Compound & Symmetry & Case & Functional & Result \\
\hline
barium manganese silver phosphide BaMnAgP & P4/nmm & - & r2SCAN meta-GGA & intensity reflection coefficient at 450 nm 35 %; intensity reflection coefficient at 550 nm 32 %; intensity reflection coefficient at 633 nm 34 %; intensity reflection coefficient at 650 nm 34 % \\
iridium zinc tin germanide Ir4Zn2SnGe & P4/mmm & - & r2SCAN meta-GGA & spectral width of the hyperbolic regime 0.00 eV; mean interband ε″ (800–2500 nm) 16 \\
NbMoPd4 & Pmmm & - & r2SCAN meta-GGA & perceptual lightness L* 80; CIELAB a* 2; CIELAB b* -1; chroma (C*ab) 2 \\
Hf3Zn3Al & Imm2 & - & r2SCAN meta-GGA & heat of formation -0.30 eV per atom \\
ytterbium cobalt osmium oxide Yb2CoOsO6 & P-1 & Mössbauer hyperfine parameters of 189Os & r2SCAN meta-GGA & Os isomer shift relative to a ¹⁸⁹Ir source 0.08 mm/s \\
Zn2GeSiAs4 & I-42m & - & r2SCAN meta-GGA & C11 113 GPa; C12 52.7 GPa; C13 52.4 GPa; C33 119 GPa; C44 57.5 GPa; C66 59.6 GPa \\
lead vanadium fluoride Pb2VF8 & C2/m & - & r2SCAN+U shifted to the HSE06 gap & direct absorption edge (α = 1 μm⁻¹) 4.23 eV; computed absorption edge offset above Eg 0.98 eV; direct absorption edge (α = 10 μm⁻¹) 6.14 eV; α at 589 nm (direct transitions only) 0.00 per μm; photovoltaic efficiency limit of a 0.5 μm film from direct optical transitions 0.3 % \\
Sr2AgGa2 & C2/m & - & r2SCAN meta-GGA & cell volume per atom 27.5 A^3/atom \\